We ran BEEF-vdW on RuCoTa [#194] and found that its formation energy from the elements is -0.3 eV per atom. When Rh$_2$YMgSi$_2$ [#164] is calculated with PBEsol, the formation energy from the elements is -0.9 eV per atom. We ran PBEsol on CuV$_6$TeSe [#174] and found that its formation energy from the elements is 0.0 eV per atom. We ran HSE06+D3(BJ) on W$_2$Mo$_2$S$_5$Te$_3$ [#156] and found that its formation energy from the elements is -0.7 eV per atom. We ran HSE06 on CoCu [Pm-3m] (remark: doubtful: it includes the strain energy of another functional's geometry) and found that its formation energy from the elements is 0.3 eV per atom. When VNb3C2N2 [P3m1] is calculated with PBEsol, the formation energy from the elements is -0.7 eV per atom. We ran HSE06 on GaMo$_2$C [#166] and found that its formation energy from the elements is 0.0 eV per atom. When LiNbRhGa [F-43m] is calculated with PBEsol, the formation energy from the elements is -0.5 eV per atom. We ran PET-OMat-S (machine-learned potential) on Ni$_7$Co [#187] and found that its formation energy from the elements is 0.0 eV per atom. We ran r²SCAN on BaLa2PdO5 [P4/mbm] and found that its formation energy from the elements is -3.0 eV per atom. When IrNiCo [#156] is calculated with SevenNet-0 (machine-learned potential), the formation energy from the elements is 0.1 eV per atom. We ran r2SCAN+rVV10 on Ni2Ag6In [Immm] and found that its formation energy from the elements is 0.1 eV per atom. When Au$_2$Pt$_9$Mn [#123] is calculated with vdW-DF-cx (remark: doubtful: it includes the strain energy of another functional's geometry), the formation energy from the elements is -0.1 eV per atom. When SnCsH [#11] is calculated with RPA@r2SCAN (remark: doubtful: it includes the strain energy of another functional's geometry), the formation energy from the elements is -0.3 eV per atom. We ran OFR2 on SnB$_2$MoO$_6$ [#148] (remark: doubtful: it includes the strain energy of another functional's geometry) and found that its formation energy from the elements is -1.9 eV per atom. We ran LDA on TiPt2CoGe2 [P-6m2] and found that its formation energy from the elements is -0.3 eV per atom. We ran SOGGA11 on CoAgI$_4$ [#5] (remark: doubtful: it includes the strain energy of another functional's geometry) and found that its formation energy from the elements is 0.2 eV per atom. When CaSrSb$_4$O$_8$ [#8] is calculated with r2SCAN+D3(BJ), the formation energy from the elements is -2.1 eV per atom. When TiGeO$_4$ [#8] is calculated with LAK, the formation energy from the elements is -2.6 eV per atom. When PbGeSi4N8 [I-4] is calculated with LDA (remark: doubtful: it includes the strain energy of another functional's geometry), the formation energy from the elements is -0.8 eV per atom. We ran MACE-MPA-0 (machine-learned potential) on GaIn$_4$N$_5$ [#166] and found that its formation energy from the elements is 0.2 eV per atom. We ran PBEsol on Au2Mo2O7 [P-1] and found that its formation energy from the elements is -1.3 eV per atom. We ran mBEEF on Sr$_3$BaO$_4$ [#65] and found that its formation energy from the elements is -2.9 eV per atom. We ran MACE-MPA-0+D3(BJ) (machine-learned potential) on Al$_2$Ga$_2$P$_3$Sb [#8] and found that its formation energy from the elements is -0.4 eV per atom.